First-principles data

Within WC, ordered Au4Sn0.5Si0.5 (P-42m, No. 111) is found to have a density of states within about 0.4 eV of the Fermi level of 0.178 states/eV per atom and a highest zone-centre vibration of the computed cell of 340.7 cm⁻¹.